Computed values

1. InPdCa₂ in Cmmm, #65: SG4 volume 24.2 Å³/atom
2. SnNi₈ in I4/mmm, #139, +3% biaxial strain in the (001) plane: HSE06 (remark: doubtful: the cell isn't fully relaxed) near-Fermi-level density of states (DOS, window half-width ≈ 0.2 eV) 0.301 states/eV per atom, spin polarisation near the Fermi level -16.45 %, highest spin magnetic moment among all atomic sites 0.858 μB, strain energy 7.066 meV per atom, half-trace of the in-plane stress tensor (compression negative) 0.813 GPa